DFT results

Ba2SrCaSe3S [Pm]; PET-MAD-S 1.6 (machine-learned potential); incompressibility 45 GPa
triclinic GaAl₃La₄O₁₂ [P1̄]; HSE06 hybrid DFT (remark: doubtful: the cell is unstable against strain in DFT); incompressibility 196 GPa
monoclinic lutetium monosilicide [P2₁/m]; HSE06 hybrid DFT; incompressibility 100 GPa
monoclinic ordered AlP₀.₆As₀.₄ [Cm]; PET-OMat-S (machine-learned potential); incompressibility 76 GPa
orthorhombic Zn₄Ca₃ [Immm]; DFT (PBEsol); incompressibility 37 GPa
tetragonal Cu₂BeI₄ [I4̄2m]; SevenNet-0 (machine-learned potential); incompressibility 21 GPa
orthorhombic Ga₃As₂N [Cmc2₁]; r2SCAN meta-GGA; incompressibility 100 GPa
trigonal HfSc₃C₂S₂ [P3m1]; DFT (PBEsol); incompressibility 147 GPa
orthorhombic PdPtSi [Amm2]; PET-OMAD-S (machine-learned potential); incompressibility 210 GPa
triclinic SnNi₈As₂ [P1̄]; DFT (PBEsol); incompressibility 189 GPa
tetragonal Cu₂Ca₃SrSb₂ [P4̄m2]; DFT (PBEsol); incompressibility 43 GPa
orthorhombic GaIn₃Rh₄Zr₄ [Imm2]; DFT (PBEsol); incompressibility 145 GPa